When NbRu8 (I4/mmm) is calculated with r2SCAN, the reflectance at 589 nm is 67.38 %, the refractive index at 589 nm is 3.610, the extinction coefficient at 589 nm is 4.797, the refractive index at 193 nm is 0.776 and the extinction coefficient at 193 nm is 2.564.
We ran r2SCAN on ScBiO4 (Cmmm) and found that its reflectance at 589 nm is 18.97 %, its refractive index at 589 nm is 2.501, its extinction coefficient at 589 nm is 0.298 and its refractive index at 193 nm is 2.599.
When WHf3S4Se4 (No. 160) is calculated with r2SCAN, the reflectance at 589 nm is 30.75 %, the refractive index at 589 nm is 3.212, the extinction coefficient at 589 nm is 0.902, the refractive index at 193 nm is 2.247 and the extinction coefficient at 193 nm is 1.710.
When Ti2NbMn3 (No. 123) is calculated with PBEsol, the reflectance at 589 nm is 62.26 %, the refractive index at 193 nm is 0.733 and the extinction coefficient at 193 nm is 2.636.
When D022 NbPd3 (I4/mmm) is calculated with PBEsol, the reflectance at 589 nm is 54.45 %, the refractive index at 589 nm is 4.982, the extinction coefficient at 589 nm is 2.821, the refractive index at 193 nm is 0.937 and the extinction coefficient at 193 nm is 2.292.
We ran PBEsol on rocksalt ZnS ((001) biaxial strain, ε = -1.6%) and found that its reflectance at 589 nm is 30.27 %, its refractive index at 589 nm is 3.446, its extinction coefficient at 589 nm is 0.008, its refractive index at 193 nm is 1.470 and its extinction coefficient at 193 nm is 2.448. Experimentally, unstrained ZnS (phase not stated) has a refractive index of 2.356 (298 K).
We ran PBEsol on Zn2Hg4SSe5 (No. 156) and found that its reflectance at 589 nm is 29.46 %, its refractive index at 589 nm is 3.231, its extinction coefficient at 589 nm is 0.650, its refractive index at 193 nm is 2.075 and its extinction coefficient at 193 nm is 1.963.
We ran PBEsol on MgIn2Te4 (I422) (at 4 GPa) and found that its reflectance at 589 nm is 52.00 %, its refractive index at 589 nm is 4.678, its extinction coefficient at 589 nm is 2.597, its refractive index at 193 nm is 1.188 and its extinction coefficient at 193 nm is 2.359.
We ran PBEsol on MnCo2Ga3 (No. 123) and found that its reflectance at 589 nm is 49.48 %, its refractive index at 193 nm is 2.231 and its extinction coefficient at 193 nm is 3.208.
When α-Cr ((001) biaxial strain, ε = +1%) is calculated with r2SCAN, the reflectance at 589 nm is 62.49 %, the refractive index at 589 nm is 4.966 and the refractive index at 193 nm is 0.528. When unstrained Cr (Im-3m) is measured, the refractive index is 3.215 (at 564 nm).
We ran PBEsol on Ru2CoNiAl4 (No. 123) and found that its reflectance at 589 nm is 46.53 %, its refractive index at 589 nm is 2.298, its extinction coefficient at 589 nm is 2.513, its refractive index at 193 nm is 2.437 and its extinction coefficient at 193 nm is 1.787.
When CaPdAl6 (No. 123) is calculated with revTPSS, the reflectance at 589 nm is 61.96 %, the refractive index at 589 nm is 3.789, the extinction coefficient at 589 nm is 4.112, the refractive index at 193 nm is 0.737 and the extinction coefficient at 193 nm is 1.875.
We ran r2SCAN on La4NiPt3Sn2 (Cm) (-1% biaxial strain in the (010) plane) and found that its reflectance at 589 nm is 49.49 %, its refractive index at 589 nm is 2.879, its extinction coefficient at 589 nm is 2.784, its refractive index at 193 nm is 1.233 and its extinction coefficient at 193 nm is 2.148.
When AgHg2InS4 (Cm) is calculated with r2SCAN0, the reflectance at 589 nm is 22.90 %, the refractive index at 589 nm is 2.770, the extinction coefficient at 589 nm is 0.399, the refractive index at 193 nm is 2.207 and the extinction coefficient at 193 nm is 1.202.
When V2WC2 (No. 36) is calculated with PBEsol (remark: doubtful: two programs disagree under PBEsol), the reflectance at 589 nm is 50.63 %, the extinction coefficient at 589 nm is 2.882 and the extinction coefficient at 193 nm is 2.280.
When Si2Te3 (P-31m) is calculated with r2SCAN+rVV10, the reflectance at 589 nm is 41.19 %, the refractive index at 589 nm is 4.229, the extinction coefficient at 589 nm is 1.193, the refractive index at 193 nm is 1.173 and the extinction coefficient at 193 nm is 2.529.